| Formula | Space group | System | Theory | Harmonic average of the effective mass of holes over crystal directions [m0] |
|---|---|---|---|---|
| Ge3ZrHf2O9 | P4/mmm | - | PBE | 1.667 |
| SrSnS2 | P21/c | - | r²SCAN | 0.238 |
| ScYSi2O7 | C2 | on the lattice of ScInSi2O7 | LDA | 2.857 |
| ScTaO4 | P-4m2 | - | PBE | 1.201 |